| Formula | Space group | Method | Lowest optical phonon frequency at Γ (imaginary shown as negative) [1/cm] |
|---|---|---|---|
| Ru5 Si1 Ti4 | No. 123 | PBEsol | 69.72 |